{"formula": "rhombohedral Al₂CO", "sg": "R3̄m", "xc": "r2SCAN", "electronic band gap at 300 K from the r2SCAN meta-GGA [eV]": 0.77}